We ran TASK on H interstitial near the Si(001) interface with Al2O3 (7.9 Å into the Si from interface 2, the lower (001) face of Si against Al2O3, bonded to 2 Si at charge +1, bonded to 1 Si at charge -1) (remark: one site in one model; a metastable level in HSE06; the same calculation in HSE06 missed its lab check) and found that its transition level above valence band of Si (+1/0) is 0.60 eV and its transition level above valence band of Si (0/-1) is 0.61 eV.
We ran HISS on a Si dangling bond (backed by three Si, a model of the Pb1 centre) near the interface of structural model 3 of the Si(001)/SiO2 interface (1.1 Å from interface 1 on the Si side) (remark: one site in one model; the same calculation in HSE06 failed its lab check) and found that its transition level above valence band of Si (+1/0) is 0.22 eV.
When a Si vacancy near the interface of Si3N4 on Si(001) (1.1 Å into the Si from interface 2, at a site bonded to 2 N + 2 Si) is calculated with HISS (remark: one site in one model; a metastable level in HSE06; includes a wider rearrangement of the stack; the same calculation in HSE06 missed its lab check), the transition level above valence band of Si (0/-1) is 0.69 eV.
When an O vacancy near the interface of HfO2/SiO2 on the (001) surface of Si (0.9 Å into amorphous SiO2 from interface 4, the lower (001) face of Si against SiO2, site bonded to 2 Si) is calculated with HISS (remark: one site in one model; a metastable level in HSE06; not converged with the cell's size; the same calculation in HSE06 missed its lab check), the transition level above valence band of Si (+2/+1) is 0.37 eV.
When H interstitial near the interfaces of Hf0.5Zr0.5O2 on SiO2 on Si(001) (4.8 Å into the amorphous Hf0.5Zr0.5O2 from interface 2, the first interface of SiO2 with Hf0.5Zr0.5O2, bonded to 1 O at charge +1, bonded to 1 Hf + 2 Zr at charge -1) is calculated with HSE06 (remark: one site in one model; one charge is only metastable; the H stays a proton, with its electrons on the stack's own atoms; this method missed its lab check), the transition level above valence band of Si (+1/0) is 1.25 eV, the transition level below conduction band of Si (+1/0) is -0.12 eV, the transition level above valence band of amorphous SiO2 (+1/0) is 4.75 eV, the transition level below conduction band of amorphous SiO2 (+1/0) is 2.72 eV, the transition level above valence band of amorphous Hf0.5Zr0.5O2 (+1/0) is 4.45 eV and the transition level below conduction band of amorphous Hf0.5Zr0.5O2 (+1/0) is 0.86 eV.
When oxygen vacancy (V_O) in the vicinity of the Si4O5N2/Si(001) interface (site in the amorphous Si4O5N2 film, 0.6 Å off interface 1, CN = 2 (Si)) is calculated with HISS (remark: one site in one model; one charge is only metastable; the same calculation in HSE06 missed its lab check), the transition level above valence band of Si (+2/0) is -0.14 eV, the transition level above valence band of Si (+1/0) is -0.35 eV, the transition level above valence band of Si (0/-1) is 1.78 eV and the transition level above valence band of Si (-1/-2) is 2.35 eV.
When a vacant Si site near the interface between a pseudomorphic Si0.5Ge0.5 layer and its Si(001) substrate (distance into Si0.5Ge0.5 from interface 1: 4.9 Å, first coordination shell of 2 Ge and 2 Si) is calculated with HSE06 (remark: one site in one model; this method missed its lab check), the transition level above valence band of Si (-1/-2) is 1.11 eV and the transition level below conduction band of Si (-1/-2) is 0.01 eV.
We ran HSE06 on a Si vacancy near the interface of pseudomorphic Si0.75Ge0.25 on Si(001) (4.8 Å into the Si0.75Ge0.25 from interface 1, at a site bonded to 4 Si) (remark: one site in one model; a nearby site is lower; a lower state of another sort isn't counted; includes a wider rearrangement of the stack; this method missed its lab check) and found that its transition level above valence band of Si (-1/-2) is 0.92 eV and its transition level below conduction band of Si (-1/-2) is 0.20 eV.
We ran TASK on nitrogen vacancy (V_N) in the vicinity of the Si2N2O/Si(001) interface (depth 0.4 Å in Si (interface 2), site coordinated by 3 Si) (remark: one site in one model; one charge is only metastable; the carrier is trapped on other atoms nearby; the same calculation in HSE06 missed its lab check) and found that its transition level above valence band of Si (+2/+1) is -0.95 eV.
We ran r²SCAN on three-coordinate N bonded to three Si atoms in place of a dangling-bond Si near the HfO2/Si(001) boundary (interface 2 (lower Si(001) face in contact with HfO2), 0.7 Å into the Si) (remark: one site in one model; a metastable level in HSE06; its depth differs with its charge; the same calculation in HSE06 missed its lab check) and found that its transition level above valence band of Si (-1/-2) is 0.60 eV.
When interstitial H near the interface of ZrO2/SiO2 on Si(001) (1.0 Å into the Si from interface 1, the upper (001) face of Si against SiO2, bonded to 2 Si at charge +1, bonded to 1 Zr at charge -1) is calculated with r²SCAN (remark: one site in one model; one charge is only metastable; its depth differs with its charge; the same calculation in HSE06 missed its lab check), the transition level above valence band of Si (+1/-1) is -0.12 eV.